Computed values

When an ordered monolayer of the silanetriol C6H8O3Si (O-H* + R-Si(OH)3 → O-Si(OH)2R* + H2O, R = phenyl) on OH-terminated α-Al2O3(0001) with a bridging OH density of 15.3 nm⁻² is calculated with rev-vdW-DF2 (remark: this kind of calculation missed its lab check; the silanes aren't cross-linked), the more stable of the coverages 3.41 and 5.11 by energy per molecule is 3.41 molecules/nm².
We ran rev-vdW-DF2 on an ordered monolayer of the carboxylic acid C3H6O2 (R-COOH → RCOO* + ½ H2, R = ethyl) on bare Cu(111) (remark: this kind of calculation missed its lab check) and found that its grafting density giving the lowest per-molecule energy (of 3.64, 4.55 and 5.21) is 4.55 molecules/nm².
We ran r2SCAN+rVV10 on rev-vdW-DF2 geometries on an ordered monolayer of the phosphonic acid C6H6F9O3P (R-PO(OH)2 → RPO3H* + ½ H2, R = 1H,1H,2H,2H-perfluorohexyl) on W(110) (clean surface) (remark: this kind of calculation missed its lab check) and found that its grafting density giving the lowest per-molecule energy (of 2.36, 2.83 and 3.54) is 3.54 molecules/nm².
When an ordered monolayer of the thiol C12H23F3S (R-SH → RS* + ½ H2, R = 12,12,12-trifluorododecyl) on bare Ru(0001) is calculated with rev-vdW-DF2 (remark: this kind of calculation missed its lab check), the grafting density giving the lowest per-molecule energy (of 3.17, 3.97 and 4.54) is 3.17 molecules/nm².
We ran r2SCAN+rVV10 on rev-vdW-DF2 geometries on an ordered monolayer of the thiol C11H22S (R-SH → RS* + H*, R = undec-10-enyl, H* on a surface anion) on clean (001) surface of monoclinic WO3 (remark: this kind of calculation missed its lab check; at one density or more, protons moved, so the layer isn't quite the equation's product) and found that its more stable of the coverages 1.84 and 3.69 by energy per molecule is 3.69 molecules/nm².
When an ordered monolayer of the carboxylic acid C5H10O2 (R-COOH → RCOO* + ½ H2, R = butyl) on clean (100) facet of TiN is calculated with r2SCAN+rVV10 on rev-vdW-DF2 geometries (remark: this kind of calculation missed its lab check), the grafting density giving the lowest per-molecule energy (of 3.2, 3.74 and 4.48) is 3.20 molecules/nm².
When an ordered monolayer of the thiol C12H10S (R-SH → RS* + H*, R = biphenyl-4-yl, H* on a surface anion) on clean (-111) surface of monoclinic HfO2 is calculated with BEEF-vdW on rev-vdW-DF2 geometries (remark: this kind of calculation missed its lab check; at one density or more, protons moved, so the layer isn't quite the equation's product), the more stable of the coverages 2.29 and 4.58 by energy per molecule is 2.29 molecules/nm².
When an ordered monolayer of the amine C8H19N (R-NH2 → RNH2*, R = octyl) on clean (-111) surface of monoclinic ZrO2 is calculated with rev-vdW-DF2 (remark: this kind of calculation missed its lab check), the more stable of the coverages 2.25 and 4.51 by energy per molecule is 2.25 molecules/nm².